Simulation summary

Compound; System; Theory; Remark; Lower limit of log10 of the uptake-rate ratio Cu(111)/SiOCH at 150 °C; Upper limit of log10 of the uptake rate on Cu(111) over that on SiOCH at 150 °C
Cu(111) (bare) versus SiOCH, represented by methylated amorphous SiO2 with 2.8 Si–CH3 and 1.4 OH per nm²; "initial uptake of bis(ethylcyclopentadienyl)ruthenium after the inhibitor benzotriazole (100 Pa; a layer with a one-molecule gap in each cell wherever it stays), gas-phase precursor at a pressure of 10 Pa"; transition-state theory on r²SCAN+rVV10 (no better than guessing on published processes); "this method missed its lab check on sticking probabilities; first steps on ideal surfaces, not a film's selectivity; one patch of a glass that a learned potential made; the limits are for a further step that takes 1 s or no time; the slab may have a lower form; this approach missed its lab check on selectivity; uptake on Cu(111) may be too high; uptake on SiOCH may be too high"; -8.1; -4.1